Computed values

Task: estimate the HSE06 result for a Ru-on-Al substitution in sapphire (Al₂O₃) (charge +2, spin 3/2, about C3 symmetry, nucleus: Al with 6 O at 1.84 to 1.96 Å, 3.33 Å from the atom with the most spin, mean of 3 alike) (remark: the isotropic part lacks core polarization).
Answer: principal ²⁷Al hyperfine value (smallest in size) 0.69 MHz, principal ²⁷Al hyperfine value (middle in size) 0.88 MHz and principal ²⁷Al hyperfine value (largest in size) 3.25 MHz

Q: What does HSE06 give for the Si-Mg pair (Si_Al–Mg_Al) in wurtzite AlN (charge +1, spin 1/2, about C1 symmetry, nucleus: Al with 4 N at 1.87 to 1.91 Å, 1.91 Å from the atom with the most spin) (remark: the isotropic part lacks core polarization)?
A: The principal ²⁷Al hyperfine value (smallest in size) is -23.4 MHz, the principal ²⁷Al hyperfine value (middle in size) is -25.8 MHz and the principal ²⁷Al hyperfine value (largest in size) is -26.7 MHz.